tetragonal rutile tin dioxide, Vac_{O}-Sb_{Sn} associate, charge +1, atom: Sn with 5 O at 2.00 to 2.07 Å, 2.2 Å from the defect; r²SCAN (remark: the vacancy's electrons may be shared out unevenly); ground-state q_Bader(Sn) 2.42 e; Bader charge difference Δq of Sn (defective minus pristine crystal) -0.16 e
zinc-blende AlP (space group F-43m), Zr on Al's site, with the pure elements as reservoirs; r2SCAN with HSE06 band edges (remark: not checked against measurements); energy of defect formation with the Fermi level at the gap centre 0.46 eV; thermodynamically stable charge state at EF = E_VBM + Eg/2 1 e
molybdenum (Mo) (space group Im-3m), Vac_{Mo} migration, diffusion of the material's own atoms; PBEsol on r2SCAN geometries; intrinsic diffusion activation energy (equilibrium vacancies) 4.21 eV
B- and P-doped silica glass with B:P:Si = 3:2:14 (simulated as Si28B6P4O75), reaction P=O + NH3 → P(NH2)-OH of one molecule with one P=O bond, at one representative 1.45 Å bond, attacked P with P–O bond lengths of 1.45, 1.56, 1.56 and 1.58 Å, double-bonded O bound to 1 P; r2SCAN on r2SCAN+rVV10 geometries (remark: not checked against measurements; the glass is a bond-switching model; other bonds change too); energy of the molecular precursor state relative to the gas-phase molecule plus the empty glass 0.27 eV
breaking of the Ta-O bond in a cluster model of Ta2O5, TaO(OH)2-OTaO(OH)2, by aqueous H2O2 along a pathway that preserves the latter's O-O bond, microsolvated by 3 extra waters, 1 mol/L etchant, metal binds the entering ligand first; ωB97M-V/SMD//B3LYP-D4 (remark: this method missed its lab check; the metal has fewer neighbors than in many solids, so may react far more easily than its film; the metal may hold too few waters; ωB97M-V's barriers on metals are below measured ones; forms with a further bridge, which can be much lower, were left out); maximum Gibbs energy rise from the reactants or any minimum to a later transition state at 25 °C 62.0 kJ/mol; common logarithm of the transition-state theory (TST) rate per bond per second in 1 molar etchant at 25 °C 1.9
nickel monosilicide (NiSi) (space group Pnma), 0.2 atomic percent excess nickel; RPBE + transition-state theory with r2SCAN vibrations (remark: the same calculation in r2SCAN missed its lab check on diffusion in compounds; a lower path may exist); activation energy for net-transport (non-tracer) diffusion of whole formula units along the a axis at 300 °C 2.15 eV; log10 of the mass-transport (not tracer) diffusion coefficient of whole formula units in cm²/s at 100 °C along the a axis -31.0; log10 of the mass-transport (not tracer) diffusion coefficient of whole formula units in cm²/s at 300 °C along the a axis -21.3; log10 of the mass-transport (not tracer) diffusion coefficient of whole formula units in cm²/s at 400 °C along the a axis -18.5
indium arsenide (InAs) (space group F-43m), Bi on As's site at the coherent twin boundary on (111), twinned by rotation, not reflection, net charge 0; PBEsol on r2SCAN geometries (remark: not checked against measurements); E_seg at the site nearest the fault plane, negative for binding -0.009 eV
LiMg2Ga (space group Fm-3m), r2SCAN structure; r2SCAN + Boltzmann transport with a constant mean free path (remark: not checked against measurements); transverse orbital magnetoresistance ratio averaged over three axes for field times mean free path of 100 T nm 2.6 %; transverse orbital magnetoresistance ratio averaged over three axes for field times mean free path of 1000 T nm 81 %; orbital LMR at B × MFP = 100 T nm (mean of three axes) 1.5 %; orbital LMR at B × MFP = 1000 T nm (mean of three axes) 32 %